DFT results

DFT-LDA gives B substituting for C (site 3 of 3) in Si6C5Ge [C222] (1 in 20) (remark: doubtful: it includes the strain energy of another functional's geometry) a substitution energy E_sub of 0.55 eV.